Calculations on Pd3In [Fmmm] with PET-OMAD-S (machine-learned potential) yield an average volume per atom of 15.6 A^3/atom.
With DFT-r2SCAN, we obtain for Hf3InP [Cmcm] an average volume per atom of 20.7 A^3/atom.
With DFT-PBEsol, we obtain for Rb2BaSn2Se4 [C2/m] an average volume per atom of 33.4 A^3/atom.
With DFT-HSE06, we obtain for Mg2HfGeO6 [R3] an average volume per atom of 10.5 A^3/atom.
With MACE-MPA-0 (machine-learned potential), we obtain for Sr2AlBiO6 [I4/m] an average volume per atom of 13.1 A^3/atom.
Calculations on HfTiTa2Ge2 [I4mm] with DFT-r2SCAN yield an average volume per atom of 17.7 A^3/atom.
Calculations on CsLi3Nb4S12 [Im-3] with MACE-MPA-0 (machine-learned potential) yield an average volume per atom of 20.7 A^3/atom.
Calculations on ordered Hf0.5Zr0.5N [Pmmn] with DFT-r2SCAN yield an average volume per atom of 11.8 A^3/atom.
With DFT-PBEsol, we obtain for CaFeO2Br [C2/m] an average volume per atom of 16.6 A^3/atom.
Calculations on Zn2Hg3Se2Te3 [Cm] with Stillinger-Weber (force field) yield an average volume per atom of 29.1 A^3/atom.
Calculations on HgZn4SeTe4 [Cm] with r2SCAN+rVV10 yield an average volume per atom of 28.0 A^3/atom.
With DFT-HSE06, we obtain for TiCoCu2 [Fmmm] an average volume per atom of 12.0 A^3/atom.